Calculations on an In atom (neighbours O at 2.05, 2.14, 2.15, 2.15 and 2.31 Å; nearest metal Zn at 2.97 Å; 2.11 Å from the defect) with the most spin in its sphere at an O vacancy with one H 2.5 Å away (charge 0; as H on metal; the missing O was bonded to 3 In; the metals nearest to the vacant site are In at 2.1 Å, In at 2.1 Å, In at 2.2 Å, Zn at 2.9 Å and Ga at 3.5 Å) in amorphous InGaZnO4 (cooled at 3 K/ps) with HSE06 on r²SCAN geometries (remark: a learned potential made the glass; it may ionize in a larger cell; this form is never the stable one in HSE06) yield a s-projected atomic spin population (PAW sphere) of 0.044 electrons, a p-orbital spin population in the atom's PAW sphere of 0.036 electrons and an on-site d spin population (PAW sphere) of 0.012 electrons. With HSE06 on r²SCAN geometries, we obtain for an In atom (neighbours O at 2.02, 2.05, 2.10, 2.13 and 2.59 Å; nearest metal Ga at 3.15 Å; 7.07 Å from the defect) at an O vacancy holding one H (charge 0; as H on metal; the missing O was bonded to 1 In, 1 Ga and 1 Zn; nearest metals Zn at 2.3 Å, Ga at 2.4 Å, In at 2.6 Å, Ga at 2.9 Å and Zn at 3.1 Å) in amorphous In-Ga-Zn oxide (In:Ga:Zn = 1:4:1) (remark: a learned potential made the glass; this form is never the stable one in HSE06) a s-projected atomic spin population (PAW sphere) of 0.002 electrons, a p-orbital spin population in the atom's PAW sphere of 0.001 electrons and an on-site d spin population (PAW sphere) of 0.000 electrons. Calculations on an H atom (neighbours In at 1.80 Å (which has 4 O), Zn at 2.13 Å (4 O); nearest O at 2.49 and 2.62 Å) at an O vacancy with one H 2.4 Å away (charge 0; as H on metal; the missing O was bonded to 2 In, 1 Ga and 1 Zn; the metals nearest to the vacant site are In at 2.0 Å, In at 2.1 Å, Ga at 2.2 Å, Zn at 2.5 Å and Zn at 3.6 Å) in a-InGaZnO (In:Ga:Zn = 1:3:2) with HSE06 on r²SCAN geometries (remark: a learned potential made the glass; this form is never the stable one in HSE06) yield a s-projected atomic spin population (PAW sphere) of 0.006 electrons.